Simulation summary

We ran optB86b-vdW on Pd incorporated on the Cu sublattice in YCuOSe (P4/nmm, tetragonal) (on 1 of 8 sublattice sites) (remark: doubtful: it includes the strain energy of another functional's geometry) and found that its energy of substitution is 0.48 eV.

We ran PBEsol+D3(BJ) on In substituting for Sn in Cs2SrSn2S4 (C2/m) (1 in 6) (remark: doubtful: it includes the strain energy of another functional's geometry) and found that its energy of substitution is 0.10 eV.